Calculated properties

FrLiHgSe<sub>2</sub> [I-4m2, tetragonal] / DD-r2SCANH / calculated energy gap: 2.0 eV
Pd<sub>3</sub>Zn<sub>2</sub>Al [Cmmm, orthorhombic], on the lattice of Cu3Zn2Al / HSE06 hybrid DFT (remark: without LO-TO splitting) / highest Γ-point phonon frequency: 332 cm⁻¹
Zr<sub>2</sub>Nb<sub>2</sub>CO<sub>3</sub> [Cmmm, orthorhombic] / MACE-MPA-0 (machine-learned potential) (remark: doubtful: it relaxed to a cell whose proportions differ from the given one's by over 8%) / minimum optical phonon frequency ω<sub>min</sub> at the Γ point (imaginary modes negative): -49.41 cm⁻¹
SrCaCdAsSb [Cmc2<sub>1</sub>, orthorhombic] / M11 / calculated energy gap: 5.4 eV
Ca<sub>2</sub>Sb<sub>2</sub>O<sub>7</sub> [C2/m, monoclinic] / r2SCAN meta-GGA (remark: doubtful) / reciprocal of the direction-averaged inverse hole effective mass: 2.397 m₀
In<sub>2</sub>TeS<sub>4</sub> [C2/m, monoclinic] / HSE06+D3 / volume: 27 Å3/atom
D022 TaAl<sub>3</sub>, +2% biaxial strain in the (001) plane / r2SCAN meta-GGA (remark: without LO-TO splitting) / highest Γ-point phonon frequency: 340 cm⁻¹
LiScRhAs [F-43m, cubic] / PET-MAD-S 1.6 (machine-learned potential) / minimum optical phonon frequency ω<sub>min</sub> at the Γ point (imaginary modes negative): 139.0 cm⁻¹
Ru<sub>7</sub>Rh [Fmm2, orthorhombic] / r2SCAN meta-GGA / volume: 14 Å3/atom
Y<sub>2</sub>InAlN<sub>4</sub> [P3m1, trigonal] / DFT (PBEsol) (remark: doubtful) / reciprocal of the direction-averaged inverse hole effective mass: 0.436 m₀
VInAsF<sub>6</sub> [P3, trigonal] / TASK / maximum spin magnetic moment on a single atom: 2.787 μ_B
KCd<sub>2</sub>InTe<sub>3</sub>Se [Cm, monoclinic] / r2SCAN meta-GGA / mass density: 4.916 g/cm3 / nearest-neighbor distance averaged over all atoms: 2.770 Å / unit cell dimension a: 9.434 Å / cell length b: 9.679 Å / c-axis length: 7.395 Å / β angle of the conventional unit cell: 122.8 deg
Mg3CdTeS3 [R3m], +1% uniaxial strain along [11-20] / DFT (PBEsol) / minimum optical phonon frequency ω<sub>min</sub> at the Γ point (imaginary modes negative): 59.81 cm⁻¹ / mean electronic dielectric constant ε<sub>∞</sub>: 5.118 / isotropically averaged refractive index n(λ → ∞): 2.262
Au2CuSbSe4 [I-42m], at 0.5 GPa / TM / electronic DOS in a window of about ±0.2 eV centered on the Fermi energy: 0.455 states/eV per atom
Pb<sub>4</sub>CdSTe<sub>4</sub> [R-3m, rhombohedral], +3% uniaxial strain along [1-100] / HSE06 hybrid DFT / volume: 32 Å3/atom
SrIn<sub>4</sub> [I4/mmm, tetragonal] / PET-MAD-S 1.6 (machine-learned potential) (remark: without LO-TO splitting) / highest Γ-point phonon frequency: 177 cm⁻¹